r²SCAN run on amorphous In-Ga oxide (In:Ga = 3:1), O atom (bonded to 2 In and 1 Ga; 4.00 Å from the defect) at interstitial H (charge +1; as a hydroxyl; nearest metals Ga at 2.4 Å, In at 2.6 Å, In at 2.7 Å, In at 2.9 Å and In at 3.1 Å) (remark: not checked against measurements; a learned potential made the glass; without the cell's charged background, about 0.2 eV higher per unit of positive charge; with the core hole its sign may differ) finished: initial-state O 1s binding-energy shift (relative to its element's mean in the defect-free film) = -0.32 eV, initial-state O 1s binding-energy shift (relative to the same atom without the defect) = -0.01 eV
r²SCAN run on amorphous Ga-Zn oxide (Ga:Zn = 2:1), O atom (bonded to 3 Ga; 2.79 Å from the defect) at an O vacancy (charge +2; the missing O was bonded to 2 Ga and 1 Zn; nearest metals Ga at 1.9 Å, Ga at 2.2 Å, Zn at 2.5 Å, Ga at 3.4 Å and Ga at 3.5 Å) (remark: not checked against measurements; a learned potential made the glass; without the cell's charged background, about 0.2 eV higher per unit of positive charge; with the core hole its sign may differ) finished: initial-state O 1s binding-energy shift (relative to its element's mean in the defect-free film) = 0.55 eV, initial-state O 1s binding-energy shift (relative to the same atom without the defect) = 0.14 eV